Computed values

Calculations on a Lu_Pt center in half-Heusler TiPtGe (F-43m, cubic) (x_Lu = 12.5%) with DFT-r2SCAN (remark: doubtful: the cells may differ in a second way, such as a distortion that only some of them made, so their differences needn't come from the stated change) yield a ⟨d⟩ from the doped site to its 8 NNs of 2.916 Å and a lattice volume change on a per-atom basis of 0.523 %.